Calculated properties

[PBE0-D3(BJ) on r2SCAN+rVV10 geometries] Al2O3 in the amorphous state, one triplet O2 molecule, at one cell's bottleneck, centred 1.63 Å from the nearest atom of the undisturbed glass, closest contact O to Al 2.02 Å (remark: not checked against measurements; a learned potential made the glass; bonds of the glass change; the search can miss sites where the gas takes an electron or reacts; for the intact gas, which may also react with the glass; what the saddle joins is unconfirmed; the gas is partly an ion, which semilocal DFT favours; some of the gas's spin passes to the glass; the barrier is only a lower bound for its path; a lower path may be missing; the top is approximate, as no saddle converged): permeation barrier (highest point on the lowest-barrier path through the glass, relative to the free gas) = 4.83 eV, bottleneck energy of the easiest diffusion path through the glass, relative to the most stable site = 4.25 eV
[optB88-vdW on rev-vdW-DF2 geometries] clean RuO2(110), ordered monolayer of the sulfonic acid C6H6O3S (R-SO3H → RSO3* + H*, R = phenyl, H* on a surface anion) (remark: this kind of calculation missed its lab check; r2SCAN+rVV10's magnetism here may be an artefact; at one density or more, not every molecule is bonded to the surface; at one density or more, without spin, though the layer may be magnetic): energetically most favorable coverage on a per-molecule basis (out of 2.55, 3.4 and 5.1) = 2.55 molecules/nm²
[LAK on r2SCAN geometries] a-Ga-Zn-O (cation ratio Ga:Zn = 1:2), Zn atom (bonded to 3 O; to 4 O without the defect; 2.44 Å from the defect) at an O vacancy holding one H (charge +1; as H on metal; the missing O was bonded to 1 Ga and 2 Zn; nearest metals Ga at 1.8 Å, Zn at 1.9 Å, Zn at 2.4 Å, Zn at 3.3 Å and Zn at 3.4 Å) (remark: such values missed their lab check; a learned potential made the glass): ⁶⁷Zn C_Q = 58.4 MHz
[PBEsol at r2SCAN's lattice] beta-Ga2O3 (C2/m), C substituting for O neighboring a Ga self-interstitial, charge +3, at a 3-fold site of O, C1 symmetry: C–O bond length at the defect = 1.522 Å
[DFT-r2SCAN] amorphous In-Ga-Zn oxide (In:Ga:Zn = 1:2:1), O atom (bonded to 1 In and 3 Zn; 3.22 Å from the defect) at an O vacancy holding one H (charge -1; as H on metal; the missing O was bonded to 2 In, 1 Ga and 1 Zn; nearest metals Zn at 1.9 Å, In at 2.3 Å, In at 2.3 Å, Ga at 2.5 Å and In at 3.4 Å) (remark: such values missed their lab check; a learned potential made the glass; it may ionize in a larger cell; metals trap two of the electrons, and in HSE06 such forms are almost never as stable as charge +1): NQCC C_Q for ¹⁷O = -2.14 MHz, quadrupolar asymmetry = 0.88
[optB88-vdW//rev-vdW-DF2] I-elimination step cyclo[CH(SiI2)CHCHCHCH]* → cyclo[CH(SiI)CHCHCHCH]* + I* on a CoSi2(110) slab with Co/Si termination (remark: not checked against measurements): ΔEr (each adsorbed species calculated separately) = -0.02 eV
[r2SCAN+rVV10] tetragonal (P42/nmc) HfO2 co-doped with 12.5 at.% Sc and 6.25 at.% W (cation basis), stress-free, one quasi-random Hf26Sc4W2O64 cell (remark: this method missed its lab check; the tetragonal cell is distorted, and is tetragonal only on average; the atoms moved further after the cell was relaxed, which leaves some stress): εr^S (static, mean) = 32.0, smallest principal component of the clamped static dielectric tensor = 21.9, second-largest principal static permittivity at constant strain = 36.2, largest principal static dielectric constant at fixed strain = 38.0
[rev-vdW-DF2] the reaction Si2H6* → SiH3SiH2* + H* on Si-terminated NbSi2(10-12) precovered with 6.5 Br per nm², 1.53 nm² cell (remark: this method missed its lab check on clean surfaces' barriers; the surface itself rearranges; an adsorbed state may be short-lived; the saddle has no imaginary mode on a rigid slab; DFT didn't follow the whole path): forward barrier Ea,fwd, referenced to the adsorbed reactant = 0.57 eV
[r2SCAN+rVV10] Si(001)-(2×1):H surface (termination intact outside the sites involved), band of the bend of SiH bonded to Ge and two Si (2 modes per cell) at the reacting site after the step Ge2H6(g) → Ge2H5* + H* (at the two atoms of one dimer (bare Si and bare Ge)), 2.4 nm² cell (remark: the product may have lower forms): intensity-weighted mean harmonic frequency = 624 cm-1, harmonic wavenumber ν̃ of the deuterated analogue (D instead of H) = 464 cm-1
[HISS] H-containing Si vacancy near the interface of HfO2 on (001) Si, 3.1 Å into the Si from interface 1, the upper (001) face of Si against HfO2 (remark: one site in one model; a metastable level in HSE06; the passivant doesn't stay bonded at the defect; includes a wider rearrangement of the stack; the defect moves or rebonds away from this site; its depth differs with its charge; the same calculation in HSE06 missed its lab check): E(+1/0) − EV, with EV of Si = 1.11 eV
[DD-PBE0 on r2SCAN geometries] added Ag atom in a-HfO2, mean over cells' lowest sites (remark: not checked against measurements; a learned potential made the glass; charge or spin leaves the guest in some cells): ε(2+/+) − Ev = 1.07 eV
[PW6B95-D3(BJ)//ωB97X-D3(BJ)] reactant complex of the gas-phase abstraction Ru(MeCp)2 + O → Ru(cyclo[C(CH2)CHCHCHCH])(MeCp) + OH, triplet (remark: not checked against measurements): enthalpy relative to the separated reactants at 298 K = -46.1 kJ/mol
[r2SCAN+rVV10 on rev-vdW-DF2 geometries] bare Al(111), ordered monolayer of the alcohol C10H5F17O (R-OH → RO* + ½ H2, R = 1H,1H,2H,2H-perfluorodecyl) (remark: this kind of calculation missed its lab check): energetically most favorable coverage on a per-molecule basis (out of 2.42, 2.9 and 3.63) = 2.42 molecules/nm²
[ωB97M-V//ωB97X-D3(BJ)] gas-phase dissociation Pt(OH)(hfac)⁻ → Pt(OH) + hfac⁻, hfac: hexafluoroacetylacetonato (remark: not checked against measurements): energy of dissociation at 0 K = 2.12 eV
[PBEsol on r2SCAN geometries] Ta2C (P-3m1), Mg diffusion via vacancies, on Ta's site, paired with a vacancy of Ta (remark: the same calculation in r2SCAN missed its lab check): extrinsic diffusion activation energy (fixed vacancy concentration) = 2.90 eV
[r2SCAN on HSE06 geometries] HfZrO4 (Pc), N substituting for O neighboring W substituting for Hf, polar orthorhombic phase, Hf and Zr in alternate (001) planes, charge 0, spin 1/2, on the O site with 2 Hf and 1 Zr at a mean 2.11 Å, about C1 symmetry: summed spin population Σρ(Hf) = 0.02 electrons, summed spin population Σρ(N) = -0.04 electrons, summed spin population Σρ(O) = 0.21 electrons, summed spin population Σρ(W) = 0.77 electrons, summed spin population Σρ(Zr) = 0.04 electrons
[DFT (LDA)] rutile-phase TiO2 containing 2 Al in place of Ti and 1 vacant O site per 8 formula units, lowest arrangement found, (101) film strained 50% of the way to the lattice of IrO2, space group P1, the ideal rutile cell's axes (remark: not checked against measurements; the film keeps a shear from its dopants' order; undoped rutile TiO2 comes out much too soft; includes local shifts around the defects): polarization estimated from nominal ionic charges = 11.4 μC/cm²
[r2SCAN on r2SCAN+rVV10 geometries] OH-terminated m-HfO2(001) (7.6 bridging OH nm⁻²), intact adsorbed pyridine, coverage 0.95 per nm²: ΔE_vac (adsorbate-covered minus adsorbate-free surface) = -1.20 eV
[transition-state theory on RPBE with r2SCAN+rVV10's prefactor] isolated Ge adatom on Cu(100) (remark: the same calculation in r2SCAN+rVV10 missed its lab check on barriers; the prefactor is assumed, and may be tenfold off): atomic exchange rate per path, adatom with surface atom, at 25 °C = 58 s⁻¹, atomic exchange rate per path, adatom with surface atom, at 100 °C = 8700 s⁻¹, atomic exchange rate per path, adatom with surface atom, at 250 °C = 2.6e+06 s⁻¹, atomic exchange rate per path, adatom with surface atom, at 400 °C = 6.2e+07 s⁻¹
[ωB97X-D3(BJ)] transition state of the gas-phase protolysis Ti(N(CH3)2)3Cp + N2H4 → Ti(N(CH3)2)3(NH2NH) + CpH, singlet path: r_Ti–C (breaking bond) = 3.70 Å, Mayer bond order (MBO) of the Ti–C bond being broken = 0.10, r_H–N (breaking bond) = 1.31 Å, Mayer bond order (MBO) of the H–N bond being broken = 0.36, r(Ti–N) for the bond being formed = 2.06 Å, BO_Mayer(Ti–N) of the forming bond = 1.05
[DFT-HSE06] an O vacancy with 2 N in place of 2 O beside it near the interface of amorphous SiO2 on β-Ga2O3(-201), 1.0 Å into the β-Ga2O3 from interface 1 (remark: one site in one model; the defect moves or rebonds away from this site; this method missed its lab check): Fermi contact coupling of 14N at the atom carrying the most spin, charge state +1 = 33.0 MHz
[PBEsol ΔSCF on r2SCAN+rVV10 geometries] hydroxylated wurtzite ZnO(0001), with 5.6 bridging OH per nm², Zn atom (in C2H5OZn; bonded to O, and to 2 O of the surface) of the adsorbed product of the step O-ZnEt* + N2O → O-Zn(OEt)* + N2 (earlier: ZnEt2 binds at O-H and loses Et as C2H6), coverage 0.92 per nm² (remark: not checked against measurements; the slab has an unscreened polarization field; the product may have lower forms): Zn 2p3/2 binding-energy shift from the gas-phase ZnEt2 reference (Zn bonded to 2 C) = -3.65 eV
[r2SCAN with half a core hole] amorphous In-Ga-Zn-O (In:Ga:Zn = 3:1:1), O atom (neighbours Zn at 2.02 Å (which has 5 O), In at 2.18 Å (6 O), In at 2.25 Å (6 O), In at 2.25 Å (6 O)), defect-free, quenched sample 7, 1 eV broadening, energy scale calibrated to ZnO's measured peak (remark: such values missed their lab check; a learned potential made the glass): leading-edge position of the O K-edge XAS at σ_abs = 0.25 Mb = 531.78 eV, O K-edge absorption centroid position in the 528–548 eV window = 538.14 eV, energy of the 1st of 2 peaks in the oxygen K-edge X-ray absorption spectrum = 533.6 eV, O K-edge XAS peak position (peak 2 of 2) = 539.0 eV
[HSE06 ΔSCF on r2SCAN+rVV10 geometries] α-cristobalite SiO2(101) with 4.9 single silanols per nm², Zn atom (bonded to 2 O of the surface) of the adsorbed product of the step O-ZnCl* + H → O-Zn* + HCl (earlier: ZnCl2 binds at O-H and loses Cl as HCl), coverage 0.61 per nm² (remark: not checked against measurements; the product may have lower forms; about the mean of a spin-split line): Zn 2p3/2 binding energy shift relative to Zn bonded to 2 Cl in gas-phase ZnCl2 = -2.07 eV
[TASK on r2SCAN geometries] heavily doped AlSb (F-43m) with 1.56% substitution of Al by Sn ([Sn] = 2.7×10²⁰ cm⁻³), periodic array of neutral dopants, at the undoped r2SCAN+rVV10 lattice, no spin-orbit coupling (remark: not checked against measurements): Sn character of the CBM = 2.8 %, Ec(minority spin) − Ec(majority spin) = 0.019 eV
[r2SCAN-D4//ωB97X-D3(BJ)] gas-phase abstraction Al(CH3CH(CH3)O)(CH3)2 + F → Al(CH3CH(CH3)O)(CH2)(CH3) + HF: enthalpy change of the reaction at 298 K = -157.9 kJ/mol
[RPBE//rev-vdW-DF2] surface reaction SiH2I2* → SiHI2* + H* on silicon-terminated Mo3Si(110) precovered with 3.7 PF3/nm², 1.35 nm² cell (remark: the layer rearranges into a higher form than its reference, and a lower one may exist; an adsorbed state may be short-lived; the saddle is mainly another motion than the bond's breaking; the top lies below the separated reactants or products): reverse activation barrier from the separately adsorbed products = 0.44 eV
[DFT-PBEsol] Cr at the Σ11 (113)[1-10] symmetric tilt grain boundary in bcc Mo, one solute atom per 0.99 nm² (remark: the same calculation in r2SCAN missed its lab check): segregation energy at the most stable site, relative to a substitutional site in bulk Mo (negative = favorable segregation) = -0.80 eV
[r2SCAN-D4/SMD//B3LYP-D4] breaking of the Al-N bond in a cluster model of AlN, AlF2(H2O)-NHAl(OH)2(H2O), on reaction with OH⁻ in the aqueous phase, 3 further explicit waters, etchant at 1 mol/L, hydrolysis (remark: this method missed its lab check; includes the metal's uptake of water; the metal may hold too few waters; forms with a further bridge, which can be much lower, were left out): ΔG(separated reactants → reactant complex) at 25 °C = -58.1 kJ/mol, ΔG‡ (Al–N cleavage, 25 °C, vs. separated reactants) = -18.9 kJ/mol, G_rel of the product complex (25 °C, reference: infinitely separated reactants) = -96.3 kJ/mol
[r2SCAN ΔSCF on r2SCAN+rVV10 geometries] hydroxylated monoclinic ZrO2(-111), with 4.5 bridging OH per nm², C atom (bonded to 3 H and Si; one of 3 alike) of intact adsorbed SiMe3(OMe), coverage 0.75 per nm² (remark: not checked against measurements; a bond of the surface opens): C 1s binding energy shift with respect to C bonded to 3 H and Si in gaseous methoxytrimethylsilane = -0.26 eV, initial-state part of the C 1s shift (relative to C bonded to 3 H and Si in gaseous SiMe3(OMe)) = 0.60 eV, final-state (screening) part of the C 1s shift (relative to C bonded to 3 H and Si in gaseous SiMe3(OMe)) = -0.86 eV
[RPBE on rescaled r2SCAN geometries] RuAl (Pm-3m), interstitial-interstitial C–O complex, CsCl type structure, 108-site supercell, 4.21 Å apart, sharing no host neighbours, C beside 2 Al and 4 Ru, O beside 2 Al and 2 Ru (remark: not checked against measurements): binding energy Eb (positive values indicate an attractive interaction) = 0.004 eV
[optB88-vdW//rev-vdW-DF2] the reaction Ni(iPr-dad)2(g) + 2 SiH2Cl2(g) → NiSi2(s) + 2 iPr-dad(g) + 4 HCl(g), iPr-dad: 1,4-diisopropyl-1,4-diazabutadiene (remark: this method missed its lab check, putting depositions too far uphill): reaction energy from total electronic energies = 3.13 eV, Gibbs free energy of reaction at 200 °C and 1 bar partial pressure of each gas = 0.82 eV, Gibbs free energy of reaction at 300 °C and 1 bar partial pressure of each gas = 0.37 eV, Gibbs free energy of reaction at 400 °C and 1 bar partial pressure of each gas = -0.08 eV